Computed values

hybrid DFT (HSE06) predicts that Nb₇Pt (P4/mmm) (remark: without LO-TO splitting) has a highest phonon wavenumber at q = 0 (without LO–TO splitting) of 250 cm⁻¹.
PBEsol+D3 predicts that CInNSi (P3m1) (remark: doubtful: it includes the strain energy of another functional's geometry) has an enthalpy of formation of -0.20 eV atom⁻¹.
WC predicts that Cu₂LaO₂ScTe₂ (P4mm) has a calculated Eg of 0.36 eV.
DFT (LDA) predicts that Cs2Li4LaAcAs4 (C2/m) (remark: doubtful: it includes the strain energy of another functional's geometry) has an enthalpy of formation of -0.92 eV atom⁻¹.
DFT (r2SCAN) gives AgF₆Te (Fm3̄m) an enthalpy of formation of -1.87 eV atom⁻¹.
hybrid DFT (HSE06) predicts that CuMoNbTi (F4̄3m) (biaxial ε∥ = +1%, (001) plane) has a lowest zone-center optical phonon frequency (negative if imaginary) of 171.1 cm⁻¹.
hybrid DFT (HSE06) predicts that LaCo2Al (R-3m) (on the lattice of LaPd2Al) has a N(E) within ~0.2 eV of EF of 0.465 states/eV per atom, a spin polarization P close to the Fermi level of -22.77 % and a maximum spin magnetic moment on a single atom of 2.019 μB.
MACE-MPA-0 (machine-learned potential) predicts that Al₉NbTaW (Fmm2) (remark: without LO-TO splitting) has a highest phonon wavenumber at q = 0 (without LO–TO splitting) of 380 cm⁻¹.
hybrid DFT (HSE06) gives CuMnZn₆ (P4/mmm) ((001)-plane biaxial strain: +2%, cell clamped out of plane) a net magnetization of 0.49 Bohr magnetons per atom.
r2SCAN+D3(BJ)-ATM predicts that O₆ScSr₂Ta (R3̄) has a lowest zone-center optical phonon frequency (negative if imaginary) of -29.12 cm⁻¹, a mean electronic dielectric constant ε∞ of 4.293, a directionally averaged long-wavelength refractive index of 2.072 and a double refraction (ne − no) of -0.020.
r2SCAN+D3(BJ)-ATM gives LuSc2InN (P4/mmm) a V/N of 18.4 A^3/atom.
DFT (LDA) gives reidite (O₄SiZr) (I4₁/a) ((001)-plane biaxial strain: +2.4%, cell clamped out of plane) a calculated Eg of 3.95 eV. As measured, unstrained O4SiZr (amorphous) has a band gap of 6.0 eV.